Computed values

compound	symmetry	method	result
SrPbI4	P2/m	r²SCAN + spin-orbit coupling	spin splitting ΔE$_{VB}$ 0.00 meV; α (VB spin splitting) 0.00 eV Å; conduction band spin-splitting energy 0.00 meV; conduction-band spin-splitting coefficient α 0.00 eV Å
ferroelectric perovskite CdTiO$_{3}$	Pna2$_{1}$, No. 33	r²SCAN + spin-orbit coupling	spin splitting ΔE$_{VB}$ 0.00 meV; conduction band spin-splitting energy 0.00 meV; conduction-band spin-splitting coefficient α 0.09 eV Å
Ag6Si2O7	P21	r²SCAN + spin-orbit coupling	spin splitting ΔE$_{VB}$ 0.00 meV; conduction band spin-splitting energy 0.00 meV
PdSBrCl	P-1, No. 2	r²SCAN + spin-orbit coupling	spin splitting ΔE$_{VB}$ 0.00 meV; α (VB spin splitting) 0.00 eV Å; conduction band spin-splitting energy 0.00 meV; conduction-band spin-splitting coefficient α 0.00 eV Å
BaSiO$_{3}$	P-1, No. 2	r²SCAN + spin-orbit coupling	spin splitting ΔE$_{VB}$ 0.00 meV; α (VB spin splitting) 0.00 eV Å; conduction band spin-splitting energy 0.00 meV; conduction-band spin-splitting coefficient α 0.00 eV Å
Tl2HgSiSe4	I-42m	r²SCAN + spin-orbit coupling	spin splitting ΔE$_{VB}$ 0.00 meV; conduction band spin-splitting energy 0.00 meV; conduction-band spin-splitting coefficient α 0.09 eV Å
CuInZrS$_{3}$	Cmcm, No. 63	r²SCAN + spin-orbit coupling	spin splitting ΔE$_{VB}$ 0.00 meV; α (VB spin splitting) 0.00 eV Å; conduction band spin-splitting energy 0.00 meV; conduction-band spin-splitting coefficient α 0.00 eV Å
BaAgAuGeS$_{4}$	C2, No. 5	r²SCAN + spin-orbit coupling	spin splitting ΔE$_{VB}$ 6 meV; α (VB spin splitting) 0.17 eV Å; conduction band spin-splitting energy 3 meV; conduction-band spin-splitting coefficient α 0.11 eV Å
Ca$_{2}$PbGeCl$_{8}$	P2/m, No. 10	r²SCAN + spin-orbit coupling	spin splitting ΔE$_{VB}$ 0.00 meV; α (VB spin splitting) 0.00 eV Å; conduction band spin-splitting energy 0.00 meV; conduction-band spin-splitting coefficient α 0.00 eV Å
ordered Na$_{0.8}$Li$_{0.2}$Br	R-3m, No. 166	r²SCAN + spin-orbit coupling	spin splitting ΔE$_{VB}$ 0.00 meV; α (VB spin splitting) 0.00 eV Å; conduction band spin-splitting energy 0.00 meV; conduction-band spin-splitting coefficient α 0.00 eV Å
K$_{5}$NpO$_{6}$	C2/m, No. 12	r²SCAN + spin-orbit coupling	spin splitting ΔE$_{VB}$ 0.00 meV; α (VB spin splitting) 0.00 eV Å; conduction band spin-splitting energy 0.00 meV; conduction-band spin-splitting coefficient α 0.00 eV Å
ordered Ga$_{0.75}$Al$_{0.25}$N	Cm, No. 8	r²SCAN + spin-orbit coupling	spin splitting ΔE$_{VB}$ 0.00 meV; α (VB spin splitting) 0.05 eV Å; conduction band spin-splitting energy 0.00 meV
Tl3InAt4	I4/mmm	r²SCAN + spin-orbit coupling	spin splitting ΔE$_{VB}$ 0.00 meV; α (VB spin splitting) 0.00 eV Å; conduction band spin-splitting energy 0.00 meV; conduction-band spin-splitting coefficient α 0.00 eV Å
LiAsF$_{6}$	R-3, No. 148	r²SCAN + spin-orbit coupling	spin splitting ΔE$_{VB}$ 0.00 meV; α (VB spin splitting) 0.00 eV Å; conduction band spin-splitting energy 0.00 meV; conduction-band spin-splitting coefficient α 0.00 eV Å
BaSn$_{3}$Te$_{4}$	Cmmm, No. 65	r²SCAN + spin-orbit coupling	spin splitting ΔE$_{VB}$ 0.00 meV; α (VB spin splitting) 0.00 eV Å; conduction-band split-off energy 0.42 eV; conduction band spin-splitting energy 0.00 meV; conduction-band spin-splitting coefficient α 0.00 eV Å
C$_{15}$H$_{9}$F$_{5}$N$_{2}$O	P-1, No. 2	r²SCAN + spin-orbit coupling	spin splitting ΔE$_{VB}$ 0.00 meV; α (VB spin splitting) 0.00 eV Å; conduction band spin-splitting energy 0.00 meV; conduction-band spin-splitting coefficient α 0.00 eV Å
KCuHgS$_{2}$	P2/c, No. 13	r²SCAN + spin-orbit coupling	spin splitting ΔE$_{VB}$ 0.00 meV; α (VB spin splitting) 0.00 eV Å; conduction band spin-splitting energy 0.00 meV; conduction-band spin-splitting coefficient α 0.00 eV Å
Rb$_{7}$K$_{5}$O$_{6}$	Amm2, No. 38	r²SCAN + spin-orbit coupling	spin splitting ΔE$_{VB}$ 0.00 meV; conduction band spin-splitting energy 0.00 meV
CsK$_{4}$ReO$_{6}$	C2/m, No. 12	r²SCAN + spin-orbit coupling	spin splitting ΔE$_{VB}$ 0.00 meV; α (VB spin splitting) 0.00 eV Å; conduction band spin-splitting energy 0.00 meV; conduction-band spin-splitting coefficient α 0.00 eV Å
CuNbO$_{3}$	R-3, No. 148	r²SCAN + spin-orbit coupling	spin splitting ΔE$_{VB}$ 0.00 meV; α (VB spin splitting) 0.00 eV Å; conduction band spin-splitting energy 0.00 meV; conduction-band spin-splitting coefficient α 0.00 eV Å
RbSrSb	Pnma, No. 62	r²SCAN + spin-orbit coupling	spin splitting ΔE$_{VB}$ 0.00 meV; α (VB spin splitting) 0.00 eV Å; conduction band spin-splitting energy 0.00 meV; conduction-band spin-splitting coefficient α 0.00 eV Å
KBiCl$_{4}$	C2/c, No. 15	r²SCAN + spin-orbit coupling	spin splitting ΔE$_{VB}$ 0.00 meV; α (VB spin splitting) 0.00 eV Å; conduction band spin-splitting energy 0.00 meV; conduction-band spin-splitting coefficient α 0.00 eV Å
AsClF2	Ama2	r²SCAN + spin-orbit coupling	spin splitting ΔE$_{VB}$ 0.00 meV; α (VB spin splitting) 0.05 eV Å; conduction band spin-splitting energy 9 meV; conduction-band spin-splitting coefficient α 0.12 eV Å
Ca$_{5}$PbS$_{6}$	C2/m, No. 12	r²SCAN + spin-orbit coupling	spin splitting ΔE$_{VB}$ 0.00 meV; α (VB spin splitting) 0.00 eV Å; conduction band spin-splitting energy 0.00 meV; conduction-band spin-splitting coefficient α 0.00 eV Å
C$_{8}$H$_{14}$S$_{4}$	P-1, No. 2	r²SCAN + spin-orbit coupling	spin splitting ΔE$_{VB}$ 0.00 meV; α (VB spin splitting) 0.00 eV Å; conduction band spin-splitting energy 0.00 meV; conduction-band spin-splitting coefficient α 0.00 eV Å
KBS2	R-3c	r²SCAN + spin-orbit coupling	spin splitting ΔE$_{VB}$ 0.00 meV; α (VB spin splitting) 0.00 eV Å; conduction band spin-splitting energy 0.00 meV; conduction-band spin-splitting coefficient α 0.00 eV Å
SrAl$_{2}$O$_{4}$	P6$_{1}$22, No. 178	r²SCAN + spin-orbit coupling	spin splitting ΔE$_{VB}$ 0.00 meV; conduction band spin-splitting energy 0.00 meV
Ba$_{3}$In(BO$_{3}$)$_{3}$	R-3, No. 148	r²SCAN + spin-orbit coupling	spin splitting ΔE$_{VB}$ 0.00 meV; α (VB spin splitting) 0.00 eV Å; conduction band spin-splitting energy 0.00 meV; conduction-band spin-splitting coefficient α 0.00 eV Å
Pa$_{2}$TeCl$_{8}$	C2/m, No. 12	r²SCAN + spin-orbit coupling	spin splitting ΔE$_{VB}$ 0.00 meV; α (VB spin splitting) 0.00 eV Å; conduction band spin-splitting energy 0.00 meV; conduction-band spin-splitting coefficient α 0.00 eV Å
In2Te5	I4/m	r²SCAN + spin-orbit coupling	spin splitting ΔE$_{VB}$ 0.00 meV; α (VB spin splitting) 0.00 eV Å; conduction band spin-splitting energy 0.00 meV; conduction-band spin-splitting coefficient α 0.00 eV Å
RaCuSF	P4/nmm	r²SCAN + spin-orbit coupling	spin splitting ΔE$_{VB}$ 0.00 meV; α (VB spin splitting) 0.00 eV Å; conduction band spin-splitting energy 0.00 meV; conduction-band spin-splitting coefficient α 0.00 eV Å
C$_{4}$H$_{8}$B$_{8}$N$_{2}$	C2/c, No. 15	r²SCAN + spin-orbit coupling	spin splitting ΔE$_{VB}$ 0.00 meV; α (VB spin splitting) 0.00 eV Å; conduction band spin-splitting energy 0.00 meV; conduction-band spin-splitting coefficient α 0.00 eV Å